DFT results

| Compound | Symmetry | System | Functional | Remark | Result |
|---|---|---|---|---|---|
| monoclinic LiFeAl2O6 | C2/m | (010) surface plane, 8.4 Å film | r²SCAN | not the ground state | max. atomic spin moment ms 2.547 μ_B |
| CaGeO3 wollastonite | P-1 | Au substituting for Ge (site 2 of 3), 1 in 6 | GGA-PBEsol | doubtful: two programs disagree under PBEsol | ΔE_sub 7.03 eV |
| tetragonal Ir3InAl2 | P4/mmm | (110) surface plane, 6.3 Å film | GGA-PBEsol | - | calculated Eg 0.00 eV |
| InAlPSb | R3m | (11-20) surface, 4.2 Å film | r²SCAN | - | mean nearest-neighbour (NN) spacing 2.488 Å; film thickness measured between the outermost atomic centers 3.341 Å; minimum interatomic distance 2.286 Å |